Computed values

[DFT (PBE)] C2NbTa (110) [P4/mmm], 4.5 Å slab (remark: doubtful): density of states within about 0.2 eV of the Fermi level = 0.398 states/eV per atom
[r2SCAN meta-GGA] LaY [P3m1]: density of states within about 0.2 eV of the Fermi level = 1.496 states/eV per atom, mean Fermi velocity = 2.293 10⁵ m/s
[WC] C2SiW [R3m]: density of states within about 0.2 eV of the Fermi level = 0.400 states/eV per atom, mean Fermi velocity = 3.377 10⁵ m/s
[AM05] γ-AlTi: density of states within about 0.2 eV of the Fermi level = 0.925 states/eV per atom, mean Fermi velocity = 3.661 10⁵ m/s
[DFT-LDA] AuS2Sb [P4mm], nanosheet, thickness of 2 layers: density of states within about 0.2 eV of the Fermi level = 0.280 states/eV per atom
[DFT (PBEsol)] AlAsInSb [P3m1] (remark: doubtful): density of states within about 0.2 eV of the Fermi level = 0.038 states/eV per atom
[rVV10] NbSe2 [P6_3/mmc]: density of states within about 0.2 eV of the Fermi level = 0.871 states/eV per atom
[r2SCAN meta-GGA] As3Sn4 [R-3m] (remark: doubtful): density of states within about 0.2 eV of the Fermi level = 0.329 states/eV per atom
[DFT (PBEsol)] TiMo2 [Fmmm], (001) surface, 6.6 Å film: density of states within about 0.2 eV of the Fermi level = 1.165 states/eV per atom
[DFT (PBE)] L10 AuPd (110), 6.0 Å slab: density of states within about 0.2 eV of the Fermi level = 1.104 states/eV per atom
[DFT (PBEsol)] NbO2 [C2/m], (100) surface, 12.2 Å film: density of states within about 0.2 eV of the Fermi level = 0.407 states/eV per atom
[rev-vdW-DF2] Si2CGe [P3m1], (11-20) surface, 5.2 Å film: density of states within about 0.2 eV of the Fermi level = 0.503 states/eV per atom
[DFT (PBE)] Cd2Ni3Sn2 (110) [C2/m], 8.0 Å slab: density of states within about 0.2 eV of the Fermi level = 0.665 states/eV per atom
[DFT (PBE)] TiNbN2 [P-6m2], (11-20) surface, 7.3 Å film: density of states within about 0.2 eV of the Fermi level = 0.526 states/eV per atom
[DFT (PBEsol)] RuRh2Co2 [I4/mmm], (110) surface, 3.7 Å film: density of states within about 0.2 eV of the Fermi level = 1.476 states/eV per atom, spin polarisation near the Fermi level = -36.28 %, largest spin moment on one atom = 1.940 μB
[PW91] CaGa (100) [Cmcm], 7.9 Å slab: density of states within about 0.2 eV of the Fermi level = 0.580 states/eV per atom
[DFT (PBEsol)] C54 Si2Ti (001) [Fddd], 4.3 Å slab: density of states within about 0.2 eV of the Fermi level = 0.793 states/eV per atom
[DFT (PBE)] MnPtTe2 (10-10) [P-3m1], 14.8 Å slab: density of states within about 0.2 eV of the Fermi level = 0.502 states/eV per atom, spin polarisation near the Fermi level = -1.61 %, largest spin moment on one atom = 4.158 μB
[DFT (PBE)] rammelsbergite (As2Ni) [Pnnm], (010) slab, 11.5 Å slab: density of states within about 0.2 eV of the Fermi level = 0.523 states/eV per atom
[DFT (PBEsol)] BGaNSb (11-20) [R3m], 5.2 Å slab: density of states within about 0.2 eV of the Fermi level = 0.237 states/eV per atom
[WC] CuPSiZr [P4/nmm]: density of states within about 0.2 eV of the Fermi level = 0.168 states/eV per atom
[WC] hcp Ag [P63/mmc], (0001) surface, 4.8 Å film: density of states within about 0.2 eV of the Fermi level = 0.303 states/eV per atom
[PBE+D3+U] CuSn3O4 [Pmm2], sheet, 1 layer: density of states within about 0.2 eV of the Fermi level = 0.105 states/eV per atom
[DFT (PBEsol)] BInP2 [R3m]: density of states within about 0.2 eV of the Fermi level = 0.070 states/eV per atom